Computed values

| crystal | space group | case | theory | net magnetization [μB/atom] |
|---|---|---|---|---|
| Mn4Fe4Ni | I4/mmm | - | DFT (r2SCAN) | 1.96 |
| Heusler GdAg$_{2}$In | - | +2.25% shear deformation between [110] and [001] | HISS | 1.79 |
| Pr$_{2}$Ru$_{2}$Al$_{2}$C | C2/m | - | r2SCAN+SOC | 0.63 |
| C$_{6}$H$_{14}$Cl$_{4}$CoN$_{2}$ | P2$_{1}$/c | - | B1WC | 0.11 |